Computed values

Crystal & Space group & Method & Static ε$_{r}$ \\
\hline
NaSnP & P63mc & r²SCAN & 13.6 \\
Y$_{2}$PtSe$_{2}$ & P$\bar{3}$m1 & r²SCAN & 16.3 \\
NaPF6 & P6322 & GGA-PBEsol & 3.1 \\
NaPt2S3 & R-3m & r²SCAN+rVV10 & 12.2 \\